First-principles data

tin-doped HfO₂ in the non-polar orthorhombic Pbcn structure, with Sn on 3.12% of cation sites and uncompensated V_O on 1.56% of O sites, fully relaxed, single Hf₃₁SnO₆₃ SQS
functional: HSE06 on r²SCAN+rVV10 geometries
remark: not checked against measurements
calculated energy gap (counting any defect levels): 4.31 eV

rutile cell of 8 TiO₂ formula units with 2 Ti replaced with Y and 1 O atom removed, lowest-energy configuration found, (101) film coherently strained to MoO₂, space group P1
functional: LDA
remark: not checked against measurements
calculated energy gap: 2.56 eV

Ruddlesden-Popper phase Sr₄Ti₃O₁₀, (001) film at -3% biaxial strain, space group Cmce
functional: DD-PBE0 on r²SCAN+rVV10 geometries
remark: not checked against measurements; the Ruddlesden-Popper cell can't hold tilts that may lower it
calculated energy gap: 3.83 eV

w-GaN:Y with Y at 16.7% of cation sites, fully relaxed, single Ga₄₀Y₈N₄₈ SQS
functional: PBEsol
remark: the same calculation in HSE06 missed its lab check
calculated energy gap (counting any defect levels): 1.89 eV

vacancy-compensated K-doped ZrO₂ (monoclinic, P21/c) with 6.25% K on cation sites and 4.69% vacancies on O sites, fully relaxed, single Zr₃₀K₂O₆₁ SQS
functional: PBEsol
remark: not checked against measurements
calculated energy gap (counting any defect levels): 3.40 eV

perovskite SrTiO₃ with 1 N and 1 F both substituting for O per 4 formula units, lowest in energy of the arrangements tried, cell shape and volume relaxed, space group P1
functional: PBEsol
remark: not checked against measurements; functionals give different space groups
calculated energy gap: 1.69 eV

antipolar orthorhombic (Pbca) ZrO2 with Al on 12.5% of the cation sites and compensating vacancies on 3.12% of the O sites, stress-free, one quasi-random Zr28Al4O62 cell
functional: LDA
remark: not checked against measurements
calculated energy gap (counting any defect levels): 3.55 eV

monoclinic (P21/c) Hf0.5Zr0.5O2 with Y on 6.25% of the cation sites, Ce on 3.12% of the cation sites and compensating vacancies on 1.56% of the O sites, stress-free, one quasi-random Zr15Hf14Y2CeO63 cell
functional: HSE06
remark: not checked against measurements
calculated energy gap (counting any defect levels): 3.93 eV